Calculated properties

[r2SCAN meta-GGA] hafnium niobium vanadium carbide (HfNb2VC4) (I4/mmm, tetragonal), point defect Vac(Hf)^{0}, supercell size: 32 atoms: average DOS within approximately ±0.4 eV of the Fermi level = 0.341 states/eV per atom
[vdW-DF2] intermetallic Nb7V (I4/mmm, tetragonal), point defect Vac(Nb)^{0} (next to 12 Nb and 2 V), supercell size: 32 atoms: average DOS within approximately ±0.4 eV of the Fermi level = 1.427 states/eV per atom
[r2SCAN meta-GGA] intermetallic Ru2Cu7PtAl4 (Amm2, orthorhombic): average DOS within approximately ±0.4 eV of the Fermi level = 0.618 states/eV per atom, energy relative to the composition-weighted average of RuCu4Al2 and RuPt4Al2 in their I4mm forms = -54.98 meV/atom
[r²SCAN+rVV10] intermetallic MnPd6In (P4/mmm, tetragonal), point defect Tl(In), 1/4 substitution: average DOS within approximately ±0.4 eV of the Fermi level = 0.735 states/eV per atom, degree of spin polarisation around EF = -7.24 %, total magnetization of the cell = 18.8 Bohr magnetons, maximum local spin moment = 4.207 Bohr magnetons
[GGA-PBEsol] hafnium niobium aluminum carbide (Hf5NbAl2C4) (P3m1, trigonal), point defect V(Hf)^{0} (site 3 of 5), supercell size: 36 atoms: average DOS within approximately ±0.4 eV of the Fermi level = 0.320 states/eV per atom
[r²SCAN+D3(BJ)] Zr2SnPt3Se6Te6 (Cm, monoclinic): average DOS within approximately ±0.4 eV of the Fermi level = 0.217 states/eV per atom, energy relative to the composition-weighted average of ZrPt2Se3Te3 and ZrSn2Se3Te3 in their P3m1 forms = -17.61 meV/atom
[HSE06 hybrid DFT] intermetallic La2AgGa10 (C2/m, monoclinic): average DOS within approximately ±0.4 eV of the Fermi level = 0.238 states/eV per atom
[BEEF-vdW] intermetallic NbRu3Al2 (P4/mmm, tetragonal), point defect Ga(Al), 1/8 substitution: average DOS within approximately ±0.4 eV of the Fermi level = 0.467 states/eV per atom